DFT results

Formula  Symmetry  Theory  ⟨d⟩ from the Mo site to its 10 NNs [Å]
MoW3Si8  C2/m, No. 12  DFT-PBE  2.625
TiMoNi2Si4  P2/m  DFT-PBE  2.656
TiTaMoSi6  P2, No. 3  DFT-r2SCAN  2.659